Simulation summary

compound & space group & theory & result \\
\hline
lithium strontium germanate (Li2SrGeO4) & P3121, #152 & r²SCAN & mean atoms-in-molecules (AIM) charge on Li 0.89 e; mean atoms-in-molecules (AIM) charge on Sr 1.62 e; mean atoms-in-molecules (AIM) charge on Ge 2.38 e; mean atoms-in-molecules (AIM) charge on O -1.45 e \\
spinel Lu2FeS4 & - & r²SCAN & mean atoms-in-molecules (AIM) charge on Lu 1.98 e; mean atoms-in-molecules (AIM) charge on Fe 1.17 e; mean atoms-in-molecules (AIM) charge on S -1.28 e \\
strontium gallium fluoride (Sr5Ga2F16) & Ccce, #68 & r²SCAN & mean atoms-in-molecules (AIM) charge on Sr 1.74 e; mean atoms-in-molecules (AIM) charge on Ga 2.20 e; mean atoms-in-molecules (AIM) charge on F -0.82 e \\
Tl2SbBr5 & C2 & r²SCAN+rVV10 & mean atoms-in-molecules (AIM) charge on Tl 0.71 e; mean atoms-in-molecules (AIM) charge on Sb 1.41 e; mean atoms-in-molecules (AIM) charge on Br -0.57 e \\
C12H18Fe3N4O18 & P-1 & r²SCAN+U+rVV10 & mean atoms-in-molecules (AIM) charge on N -1.31 e; mean atoms-in-molecules (AIM) charge on H 0.57 e; mean atoms-in-molecules (AIM) charge on Fe 1.55 e; mean atoms-in-molecules (AIM) charge on C 1.09 e; mean atoms-in-molecules (AIM) charge on O -1.27 e \\
C12H12Cl2CoN2 & P-1, #2 & r²SCAN+rVV10 & mean atoms-in-molecules (AIM) charge on N -1.36 e; mean atoms-in-molecules (AIM) charge on H 0.07 e; mean atoms-in-molecules (AIM) charge on Co 1.21 e; mean atoms-in-molecules (AIM) charge on C 0.17 e; mean atoms-in-molecules (AIM) charge on Cl -0.69 e \\
Mn-Ru-Ga compound MnRu5Ga6 & Immm, #71 & r²SCAN & mean atoms-in-molecules (AIM) charge on Mn 0.60 e; mean atoms-in-molecules (AIM) charge on Ru -0.68 e; mean atoms-in-molecules (AIM) charge on Ga 0.46 e \\
rubidium gold zirconium selenide (Rb2Au2ZrSe4) & C222, #21 & r²SCAN+rVV10 & mean atoms-in-molecules (AIM) charge on Rb 0.81 e; mean atoms-in-molecules (AIM) charge on Au -0.17 e; mean atoms-in-molecules (AIM) charge on Zr 1.85 e; mean atoms-in-molecules (AIM) charge on Se -0.79 e \\
tantalum iron phosphide (Ta5Fe4P4) & I4/m, #87 & r²SCAN & mean atoms-in-molecules (AIM) charge on Ta 1.08 e; mean atoms-in-molecules (AIM) charge on Fe 0.16 e; mean atoms-in-molecules (AIM) charge on P -1.50 e \\
calcium aluminum iodide (CaAl2I8) & C2/m, #12 & r²SCAN+rVV10 & mean atoms-in-molecules (AIM) charge on Ca 1.52 e; mean atoms-in-molecules (AIM) charge on Al 2.19 e; mean atoms-in-molecules (AIM) charge on I -0.74 e \\
RhInSb & F-43m & r²SCAN & mean atoms-in-molecules (AIM) charge on Rh -0.82 e; mean atoms-in-molecules (AIM) charge on In 0.68 e; mean atoms-in-molecules (AIM) charge on Sb 0.15 e \\
Pd-In-Bi compound Pd5InBi & P4/mmm, #123 & r²SCAN & mean atoms-in-molecules (AIM) charge on Pd -0.27 e; mean atoms-in-molecules (AIM) charge on In 0.85 e; mean atoms-in-molecules (AIM) charge on Bi 0.51 e \\
Rb2Cu2ThS4 & C2/m & r²SCAN & mean atoms-in-molecules (AIM) charge on Rb 0.81 e; mean atoms-in-molecules (AIM) charge on Cu 0.45 e; mean atoms-in-molecules (AIM) charge on Th 2.30 e; mean atoms-in-molecules (AIM) charge on S -1.21 e \\
Fe-Ni-Rh compound FeNi3Rh2 & C2/m, #12 & r²SCAN & mean atoms-in-molecules (AIM) charge on Fe 0.57 e; mean atoms-in-molecules (AIM) charge on Ni 0.05 e; mean atoms-in-molecules (AIM) charge on Rh -0.37 e \\
strontium chromium germanide (SrCr6Ge6) & Amm2, #38 & r²SCAN & mean atoms-in-molecules (AIM) charge on Sr 1.27 e; mean atoms-in-molecules (AIM) charge on Cr 0.54 e; mean atoms-in-molecules (AIM) charge on Ge -0.75 e \\
lithium calcium chromium nitride (Li3CaCrN3) & R-3, #148 & r²SCAN & mean atoms-in-molecules (AIM) charge on Li 0.86 e; mean atoms-in-molecules (AIM) charge on Ca 1.48 e; mean atoms-in-molecules (AIM) charge on Cr 1.29 e; mean atoms-in-molecules (AIM) charge on N -1.78 e \\
Ca-Au-Sn compound Ca2AuSn2 & C2/m, #12 & r²SCAN & mean atoms-in-molecules (AIM) charge on Ca 1.39 e; mean atoms-in-molecules (AIM) charge on Au -1.30 e; mean atoms-in-molecules (AIM) charge on Sn -0.74 e \\
Pd-Pt-Ga compound PdPtGa & Pnma, #62 & r²SCAN & mean atoms-in-molecules (AIM) charge on Pd -0.18 e; mean atoms-in-molecules (AIM) charge on Pt -0.65 e; mean atoms-in-molecules (AIM) charge on Ga 0.82 e \\
platinum copper indium boride (Pt4Cu2In2B) & I4/mmm, #139 & r²SCAN & mean atoms-in-molecules (AIM) charge on Pt -0.68 e; mean atoms-in-molecules (AIM) charge on Cu 0.26 e; mean atoms-in-molecules (AIM) charge on In 0.94 e; mean atoms-in-molecules (AIM) charge on B 0.32 e \\
thallium lanthanum neptunium sulfide (Tl3LaNp2S6) & C2/m, #12 & r²SCAN+rVV10 & mean atoms-in-molecules (AIM) charge on Tl 0.59 e; mean atoms-in-molecules (AIM) charge on La 1.88 e; mean atoms-in-molecules (AIM) charge on Np 1.88 e; mean atoms-in-molecules (AIM) charge on S -1.23 e \\
ordered RbI0.25Br0.75 & Cmmm, #65 & r²SCAN+rVV10 & mean atoms-in-molecules (AIM) charge on Rb 0.83 e; mean atoms-in-molecules (AIM) charge on I -0.81 e; mean atoms-in-molecules (AIM) charge on Br -0.84 e \\
calcium palladium silicide (Ca3Pd2Si2) & Pbcm, #57 & r²SCAN & mean atoms-in-molecules (AIM) charge on Ca 1.36 e; mean atoms-in-molecules (AIM) charge on Pd -1.15 e; mean atoms-in-molecules (AIM) charge on Si -0.89 e \\
scandium magnesium carbide (Sc3MgC4) & Immm, #71 & r²SCAN & mean atoms-in-molecules (AIM) charge on Sc 1.59 e; mean atoms-in-molecules (AIM) charge on Mg 1.57 e; mean atoms-in-molecules (AIM) charge on C -1.49 e \\
Cu3(TeO3)2Br2 & C2/m, #12 & r²SCAN+U+rVV10 & mean atoms-in-molecules (AIM) charge on Cu 1.21 e; mean atoms-in-molecules (AIM) charge on Te 2.28 e; mean atoms-in-molecules (AIM) charge on Br -0.58 e; mean atoms-in-molecules (AIM) charge on O -1.17 e \\